DFT results

Crystal  Case  Functional  Remark  Result
SiGe (F-43m) with Ga on 3.12% of the Ge sites (7.3×10²⁰ cm⁻³)  ordered alloy, periodic array of neutral dopants, at the undoped r2SCAN lattice, no spin-orbit coupling  r²SCAN  not checked against measurements  number of free holes per dopant 1
InAs (F-43m) with Be on 6.25% of the In sites (1.1×10²¹ cm⁻³)  periodic array of neutral dopants, at the undoped r2SCAN+rVV10 lattice, no spin-orbit coupling  HSE06 on r2SCAN geometries  not checked against measurements  number of free holes per dopant 1; theoretical band gap of the undoped host 0.377 eV
Si3Ge (P-4m2) with B on 12.5% of the Ge sites (1.5×10²¹ cm⁻³)  ordered alloy, periodic array of neutral dopants, at the undoped r2SCAN lattice, no spin-orbit coupling  TASK on r2SCAN geometries  not checked against measurements  number of free holes per dopant 1
Si3Ge (P-4m2) with Ga on 4.17% of the Si sites (1.5×10²¹ cm⁻³)  ordered alloy, periodic array of neutral dopants, site beside 2 Si and 2 Ge, at the undoped r2SCAN lattice, site symmetry mm2, no spin-orbit coupling  r²SCAN  not checked against measurements; another form is close in energy, and other methods may prefer it  number of free holes per dopant 1
Si3Ge:B (P-4m2, [B] = 3.8×10²⁰ cm⁻³, 3.12% of Ge sites)  ordered alloy, periodic array of neutral dopants, at the undoped r2SCAN lattice, no spin-orbit coupling  TASK on r2SCAN geometries  not checked against measurements  number of free holes per dopant 1
SiGe (F-43m) with B replacing 3.12% of the Ge atoms (7.3×10²⁰ cm⁻³)  ordered alloy, periodic array of neutral dopants, at the undoped r2SCAN lattice, no spin-orbit coupling  LAK on r2SCAN geometries  not checked against measurements  number of free holes per dopant 1
SiGe (F-43m) with B on 0.926% of the Si sites (2.2×10²⁰ cm⁻³)  ordered alloy, periodic array of neutral dopants, at the undoped r2SCAN lattice, no spin-orbit coupling  r²SCAN  not checked against measurements  number of free holes per dopant 1
GaAs (F-43m) with C on 1.56% of the As sites (3.4×10²⁰ cm⁻³)  periodic array of neutral dopants, at the undoped r2SCAN lattice, no spin-orbit coupling  LAK on r2SCAN geometries  not checked against measurements  number of free holes per dopant 1
As-doped 2H-WSe2 (P63/mmc, 6.25% of Se sites substituted, 2.0×10²¹ cm⁻³)  bulk layered crystal, periodic array of neutral dopants, at the undoped r2SCAN+rVV10 lattice, no spin-orbit coupling  TASK on r2SCAN+rVV10 geometries  not checked against measurements  number of free holes per dopant 1
InAs (F-43m) with Be replacing 1.56% of the In atoms (2.8×10²⁰ cm⁻³)  periodic array of neutral dopants, at the undoped r2SCAN+rVV10 lattice, no spin-orbit coupling  TASK on r2SCAN geometries  not checked against measurements  number of free holes per dopant 1
2H-WSe2 (P63/mmc) with As on 1.56% of the Se sites (5.0×10²⁰ cm⁻³)  bulk layered crystal, periodic array of neutral dopants, at the undoped r2SCAN+rVV10 lattice, no spin-orbit coupling  TASK on r2SCAN+rVV10 geometries  not checked against measurements  number of free holes per dopant 1
Si-doped GaAs (F-43m, 6.25% of As sites substituted, 1.4×10²¹ cm⁻³)  periodic array of neutral dopants, at the undoped r2SCAN lattice, no spin-orbit coupling  r²SCAN  not checked against measurements  number of free holes per dopant 1